Compound  Symmetry  Case  lab value  Functional  Remark  Result
Ba3Sn2As4 (barium tin arsenide)  P2_1/c, No. 14  +1.2% axial strain in the [001] direction  -  DFT-LDA  -  hole mass (harmonic mean over directions) 1.128 m_e; energy relative to the unstrained cell 0.683 meV/atom; uniaxial stress, positive in tension 0.599 GPa
cristobalite-type boron orthophosphate  -  -0.8% equibiaxial strain in (001)  -  mBJ  -  hole mass (harmonic mean over directions) 4.508 m_e
InBAl2N4  Pm, No. 6  -  -  DFT (PBE)  -  hole mass (harmonic mean over directions) 0.660 m_e
MgCdGeSiO6  R3, No. 146  -3% equibiaxial strain in (0001)  -  mBJ  doubtful  hole mass (harmonic mean over directions) 1.978 m_e
LaLu5Al2O12 (lanthanum lutetium aluminum oxide)  Cm, No. 8  -  -  mBJ  doubtful  hole mass (harmonic mean over directions) 2.622 m_e
Sr2CaTi2O7  I4mm  +2.25% biaxial strain in the (100) plane, other dimensions held  -  DFT (PBE)  -  hole mass (harmonic mean over directions) 1.443 m_e; energy relative to the unstrained cell 12.48 meV/atom; mean in-plane stress, positive in tension 6.784 GPa
GeCSi2O8  P3, No. 143  under 10 GPa  -  DFT (PBE)  -  hole mass (harmonic mean over directions) 1.817 m_e
rubidium hexafluorozirconate (Rb2ZrF6)  P-3m1, No. 164  -  -  DFT (PBE)  doubtful  hole mass (harmonic mean over directions) 7.913 m_e
lonsdaleite (carbon)  -  under 8 GPa  C (diamond, Fd-3m) at ambient pressure: hole mass = 0.75 m_e (Hall effective mass)  rSCAN  -  hole mass (harmonic mean over directions) 0.426 m_e
W4Se5Te3  P3m1, No. 156  -1.5% axial strain in the [1-100] direction  -  PBE+D3(BJ)  doubtful: the gap is so narrow that the bands may be inverted  hole mass (harmonic mean over directions) 1.276 m_e
zinc blende gallium monoarsenide  F-43m, No. 216  -1% equibiaxial strain in (110)  unstrained GaAs (F-43m): hole mass = 0.5 m_e (298 K)  TASK  -  hole mass (harmonic mean over directions) 0.160 m_e
Mg5ZnO6 (magnesium zinc oxide)  P31m, No. 157  shear strain of +1.5% between the [11-20] and [0001] directions  -  DFT (PBEsol)  -  hole mass (harmonic mean over directions) 1.015 m_e